DFT results

Within r²SCAN, an In atom (neighbours O at 2.10, 2.11, 2.12, 2.19 and 2.43 Å; nearest metal Ga at 3.33 Å; 2.53 Å from the defect) at an O vacancy (charge +1; the missing O was bonded to 3 In and 1 Ga; nearest metals In at 2.1 Å, In at 2.3 Å, Ga at 2.3 Å, In at 2.5 Å and Ga at 3.4 Å) in amorphous InGaZnO4 (a-InGaZnO4) (remark: a learned potential made the glass; it may ionize in a larger cell; this form is never the stable one in HSE06) is found to have a net s spin on the atom (in its PAW sphere) of 0.023 electrons, a net p spin on the atom (in its PAW sphere) of 0.001 electrons and a net d spin on the atom (in its PAW sphere) of 0.000 electrons.
An H atom (neighbours Zn at 1.67 Å (which has 4 O); nearest O at 2.22 and 2.55 Å) with the most spin in its sphere at interstitial H (charge 0; as H on metal; nearest metals Zn at 1.7 Å, Zn at 2.3 Å, Ga at 2.9 Å, Ga at 3.2 Å and Ga at 3.3 Å) in amorphous oxide with a metal composition of In:Ga:Zn = 3:2:1 was studied in HSE06 on r2SCAN geometries (remark: a learned potential made the glass; the structure isn't a minimum in HSE06; this form is never the stable one in HSE06), where its net s spin on the atom (in its PAW sphere) equals 0.241 electrons.
Within r²SCAN, an In atom (neighbours O at 2.04, 2.11, 2.15, 2.15 and 2.17 Å; nearest metal Zn at 3.12 Å; 2.61 Å from the defect) at an O vacancy (charge +1; the missing O was bonded to 3 In and 1 Ga; nearest metals In at 2.4 Å, In at 2.4 Å, In at 2.6 Å, Ga at 2.9 Å and Zn at 3.1 Å) in amorphous oxide with a metal composition of In:Ga:Zn = 1:2:1 (remark: a learned potential made the glass; it may ionize in a larger cell; this form is never the stable one in HSE06) is found to have a net s spin on the atom (in its PAW sphere) of 0.004 electrons, a net p spin on the atom (in its PAW sphere) of -0.001 electrons and a net d spin on the atom (in its PAW sphere) of 0.000 electrons.
A Ga atom (neighbours O at 1.84, 1.85 and 1.87 Å; nearest metal Ga at 2.59 Å; 1.94 Å from the defect) with the most spin in its sphere at an O vacancy holding one H (charge 0; as H on metal; the missing O was bonded to 2 Ga and 1 Zn; nearest metals Ga at 1.6 Å, Ga at 1.9 Å, Zn at 2.2 Å, Ga at 3.2 Å and Ga at 3.3 Å) in amorphous oxide with a metal composition of In:Ga:Zn = 1:3:2 was studied in HSE06 on r2SCAN geometries (remark: a learned potential made the glass; this form is never the stable one in HSE06), where its net s spin on the atom (in its PAW sphere) equals 0.115 electrons, its net p spin on the atom (in its PAW sphere) equals 0.119 electrons and its net d spin on the atom (in its PAW sphere) equals 0.011 electrons.
Within r²SCAN, an O atom (neighbours Ga at 1.82 Å (which has 3 O), Zn at 1.88 Å (3 O), Zn at 1.94 Å (4 O); 3.16 Å from the defect) at an O vacancy holding one H (charge 0; as H on metal; the missing O was bonded to 1 Ga and 3 Zn; nearest metals Ga at 1.8 Å, Zn at 1.9 Å, Zn at 2.4 Å, Zn at 2.7 Å and Ga at 2.9 Å) in amorphous oxide with a metal composition of In:Ga:Zn = 1:3:6 (remark: a learned potential made the glass; it may ionize in a larger cell; this form is never the stable one in HSE06) is found to have a net s spin on the atom (in its PAW sphere) of 0.008 electrons and a net p spin on the atom (in its PAW sphere) of 0.067 electrons.
Within LAK on r2SCAN geometries, a Ga atom (neighbours O at 1.87, 1.87, 1.93, 1.96 and 2.09 Å; nearest metal Ga at 2.96 Å; 4.58 Å from the defect) at an O vacancy holding one H (charge 0; as H on metal; the missing O was bonded to 3 Ga; nearest metals Ga at 1.8 Å, Ga at 2.0 Å, Ga at 2.2 Å, Ga at 3.2 Å and Ga at 3.3 Å) in amorphous Ga2O3 (a-Ga2O3) (remark: a learned potential made the glass; this form is never the stable one in HSE06) is found to have a net s spin on the atom (in its PAW sphere) of 0.002 electrons, a net p spin on the atom (in its PAW sphere) of 0.000 electrons and a net d spin on the atom (in its PAW sphere) of 0.001 electrons.
A Ga atom (neighbours O at 1.81, 1.87 and 1.92 Å; nearest metal Zn at 2.79 Å; 2.84 Å from the defect) with the most spin in its sphere at an O vacancy holding one H (charge 0; as H on metal; the missing O was bonded to 2 Ga and 1 Zn; nearest metals Zn at 1.8 Å, Ga at 1.9 Å, Zn at 2.5 Å, Ga at 2.8 Å and Ga at 3.3 Å) in gallium zinc oxide (amorphous, 1 Ga per 1 Zn) was studied in r²SCAN (remark: a learned potential made the glass; this form is never the stable one in HSE06), where its net s spin on the atom (in its PAW sphere) equals 0.134 electrons, its net p spin on the atom (in its PAW sphere) equals 0.117 electrons and its net d spin on the atom (in its PAW sphere) equals 0.004 electrons.
An O atom (neighbours Zn at 1.99 Å (which has 4 O), Zn at 2.00 Å (4 O), In at 2.06 Å (5 O), In at 2.12 Å (5 O); 2.47 Å from the defect) at an O vacancy holding two H (charge +1; as two H on metals; the missing O was bonded to 3 In and 1 Zn; nearest metals In at 2.2 Å, In at 2.2 Å, In at 2.5 Å, Zn at 2.6 Å and In at 3.3 Å) in indium zinc oxide (amorphous, 2 In per 1 Zn) was studied in HSE06 on r2SCAN geometries (remark: a learned potential made the glass; the structure isn't a minimum in HSE06; this form is never the stable one in HSE06), where its net s spin on the atom (in its PAW sphere) equals 0.004 electrons and its net p spin on the atom (in its PAW sphere) equals 0.098 electrons.